At the r²SCAN+rVV10 shifted to the HSE06 gap level, hexagonal CsGdTe2 in No. 194 shows an index of refraction at 589 nm for light polarized perpendicular to the c-axis of 2.92 and a RI at 589 nm (along c) of 2.66.

At the r²SCAN+rVV10 shifted to the HSE06 gap level, Na2LiSb in P63/mmc shows an index of refraction at 589 nm for light polarized perpendicular to the c-axis of 3.19 and a RI at 589 nm (along c) of 3.56.

According to r²SCAN shifted to the HSE06 gap, orthorhombic W11MoO36 in No. 47 has a refractive index at 589 nm for light polarized along a of 2.88, a refractive index n along [010] at λ = 589 nm of 2.67 and a RI at 589 nm (along c) of 2.71.

According to r²SCAN+rVV10 shifted to the HSE06 gap, orthorhombic NpSCl in No. 59 has a refractive index at 589 nm for light polarized along a of 2.40, a refractive index n along [010] at λ = 589 nm of 2.38 and a RI at 589 nm (along c) of 2.28.

At the r²SCAN+rVV10 shifted to the HSE06 gap level, trigonal RbErGeBr6 in No. 149 shows an index of refraction at 589 nm for light polarized perpendicular to the c-axis of 2.00 and a RI at 589 nm (along c) of 1.94.

According to r²SCAN shifted to the HSE06 gap, rhombohedral AcNpN3 in No. 167 has an index of refraction at 589 nm for light polarized perpendicular to the c-axis of 3.86 and a RI at 589 nm (along c) of 3.79.

According to r²SCAN+rVV10 shifted to the HSE06 gap, rhombohedral KAg2PuCl6 in No. 148 has an index of refraction at 589 nm for light polarized perpendicular to the c-axis of 1.74 and a RI at 589 nm (along c) of 1.77.

At the r²SCAN shifted to the HSE06 gap level, trigonal HoYCu2O4 in No. 164 shows an index of refraction at 589 nm for light polarized perpendicular to the c-axis of 2.20 and a RI at 589 nm (along c) of 2.02.